Formula, System, Theory, Remark, Result
bare Cu(111), "reaction HfCp(NMe2)3 → Hf(C5H5)(NMe2)2* + NMe2* (HfCp(NMe2)3 = (cyclopentadienyl)tris(dimethylamido)hafnium) at a full inhibitor layer of butylamine (bound by BuNH2 → C4H10N* + ½ H2; 6.1 per nm²), 1.48 nm² cell", r2SCAN+rVV10, "not checked against measurements; a surface atom is drawn up, over an unknown barrier; an inhibitor lifts off the surface, over an unknown barrier; from a constrained structure, not a true saddle; includes a rearrangement of the surface", "ΔETS (vs. separated reactants) 2.60 eV; ΔE‡ (from the adsorbed state) 3.08 eV; ETS(inhibited) − ETS(uninhibited), each at its best site 3.37 eV"
amorphous Al2O3 with 7.2 OH per nm², "reaction [C6H6N]* + Mo(NtBu)2(NMe2)2 → NMe2* + [C6H6N]Mo(NtBu)2(NMe2) (Mo(NtBu)2(NMe2)2 = bis(tert-butylimido)bis(dimethylamido)molybdenum) at a full inhibitor layer of aniline (bound by aniline + OH* → C6H6N* + H2O; 4.5 per nm²), 1.11 nm² cell", rev-vdW-DF2//r2SCAN+rVV10, "not checked against measurements; a higher saddle may lie on the way; a surface atom is drawn up, over an unknown barrier; an inhibitor lifts off the surface, over an unknown barrier; from a constrained structure, not a true saddle; includes a rearrangement of the surface; one patch of a glass that a learned potential made; the slab has a lower form; the top may be a constrained point on the way into the layer", ΔETS (vs. separated reactants) 2.38 eV
bare Ru(0001), "reaction RuCpEt(CO)2 → Ru(C5H5)Et(CO)* + CO* (RuCpEt(CO)2 = dicarbonyl(cyclopentadienyl)(ethyl)ruthenium) at a full inhibitor layer of (dimethylamino)trimethylsilane (bound by SiMe3(NMe2) → SiC5H14N* + ½ H2; 1.9 per nm²), 1.57 nm² cell", optB88-vdW//r2SCAN+rVV10, "not checked against measurements; the inhibitors move aside, over an unknown barrier; the top may be a constrained point on the way into the layer", "ΔETS (vs. separated reactants) -0.30 eV; ETS(inhibited) − ETS(uninhibited), each at its best site 2.26 eV"
bare W(110), "reaction SiH3(NiPr2) → SiH2(NiPr2)* + H* (SiH3(NiPr2) = (diisopropylamino)silane) at a full inhibitor layer of aniline (bound by aniline → C6H6N* + ½ H2; 2.0 per nm²), 1.48 nm² cell", optB88-vdW//r2SCAN+rVV10, not checked against measurements, ΔETS (vs. separated reactants) -3.07 eV; ΔE‡ (from the adsorbed state) 0.02 eV; reaction energy from the separated reactants to the adsorbed products -3.41 eV
amorphous SiO2 with 4.1 OH per nm², "reaction [C11H19O2]* + Ru(EtCp)2 → EtCp* + [C11H19O2]Ru(EtCp) (Ru(EtCp)2 = bis(ethylcyclopentadienyl)ruthenium) at a full inhibitor layer of 2,2,6,6-tetramethyl-3,5-heptanedione (enol) (bound by Hthd + OH* → C11H19O2* + H2O; 1.4 per nm²), 1.45 nm² cell", rev-vdW-DF2//r2SCAN+rVV10, "not checked against measurements; a structure isn't fully relaxed; from a constrained structure, not a true saddle; one patch of a glass that a learned potential made; the reference layer relaxed to a lower form; the slab has a lower form", ΔETS (vs. separated reactants) 7.29 eV; ΔE‡ (from the adsorbed state) 8.05 eV
bare Co(0001), "reaction Ru(EtCp)2 → Ru(EtCp)* + EtCp* (Ru(EtCp)2 = bis(ethylcyclopentadienyl)ruthenium) at a full inhibitor layer of butanethiol (bound by BuSH → C4H9S* + ½ H2; 6.1 per nm²), 1.47 nm² cell", optB88-vdW//r2SCAN+rVV10, "not checked against measurements; a surface atom is drawn up, over an unknown barrier; the top may be a constrained point on the way into the layer", "ΔETS (vs. separated reactants) 4.07 eV; ETS(inhibited) − ETS(uninhibited), each at its best site 4.52 eV"
"hydrogenated amorphous silicon, with 10% H (modelled as H12Si108)", "reaction Si-Si + HF → Si-F + H-Si of one molecule with one Si-Si bond, at one 2.43 Å bond picked for a low product, with the attacked Si bonded to 4 Si, and the leaving Si to 4 Si at angles of 62°, 91° and 119° to the bond", PBE0-D3(BJ) on r2SCAN+rVV10 geometries, "barely checked against measurements; a learned potential made the glass; other bonds change too; some cells of the glass have a lower form; probably about 0.2 eV too low, to judge by coupled cluster on molecules; the highest of 2 saddles", transition state energy ETS (referenced to the free gas and pristine glass) 0.39 eV
organosilicate glass (SiCOH) with two methyl groups to three Si (modelled as Si27C18O45H54), "reaction Si-CH3 + HBr → Si-Br + CH4 of one molecule with one Si-CH3 bond, at one 1.83 Å bond picked as typical, with the attacked Si bonded to 3 O and 1 C, and the leaving C to 3 H and 1 Si at angles of 109°, 110° and 113° to the bond", r2SCAN+rVV10, "barely checked against measurements; the glass is a bond-switching model; other bonds change too; probably about 0.2 eV too low, to judge by coupled cluster on molecules", transition state energy ETS (referenced to the free gas and pristine glass) 1.55 eV; Ea (from the molecule's lowest state next to the bond) 1.99 eV
bare TiN(100) slab, "reaction [C4H10O3Si]H* + Ru(EtCp)2 → [C4H10O3Si]Ru(EtCp)* + EtCpH (Ru(EtCp)2 = bis(ethylcyclopentadienyl)ruthenium) at a full inhibitor layer of butyltrihydroxysilane (bound by Si(nBu)(OH)3 → SiC4H11O3* + ½ H2; 5.6 per nm²), less one molecule per cell,, cell footprint 1.78 nm²", optB88-vdW//r2SCAN+rVV10, "not checked against measurements; from a constrained structure, not a true saddle", ΔETS (vs. separated reactants) 5.28 eV; ΔE‡ (from the adsorbed state) 6.14 eV
amorphous HfO2 with 6.7 OH per nm², "reaction O-H* + HfCp(NMe2)3 → O-Hf(C5H5)(NMe2)2* + HNMe2 (HfCp(NMe2)3 = (cyclopentadienyl)tris(dimethylamido)hafnium) at a full inhibitor layer of 3-hexyne (bound by hexyne + H* → C6H11*; 2.5 per nm²), 1.19 nm² cell", ωB97M-V//r2SCAN+rVV10, "not checked against measurements; a surface atom is drawn up, over an unknown barrier; an unconfirmed saddle; one patch of a glass that a learned potential made", "ΔETS (vs. separated reactants) 1.30 eV; ΔE‡ (from the adsorbed state) 2.18 eV; ETS(inhibited) − ETS(uninhibited), each at its best site 3.11 eV"
β-Si₃N₄(0001) with 6.0 × 10¹⁴ cm⁻² OH and 6.0 × 10¹⁴ cm⁻² NH, "reaction O-H* + Ru(acac)3 → O-Ru(acac)2* + Hacac (Ru(acac)3 = tris(acetylacetonato)ruthenium), cell footprint 1.50 nm²", optB88-vdW//r2SCAN+rVV10, r2SCAN+rVV10 missed its lab check on barriers; the saddle covers only part of the step; the slab has a lower form, ΔETS (vs. separated reactants) -0.17 eV
bare Mo(110), "reaction MoO2Cl2 → MoOCl2* + O* at a full inhibitor layer of pyrrole (bound by pyrrole → C4H4N* + ½ H2; 4.6 per nm²), 1.54 nm² cell", r2SCAN+rVV10, "not checked against measurements; from a constrained structure, not a true saddle; the inhibitors move aside, over an unknown barrier; the top may be a constrained point on the way into the layer", "ΔETS (vs. separated reactants) -0.52 eV; ETS(inhibited) − ETS(uninhibited), each at its best site 4.64 eV"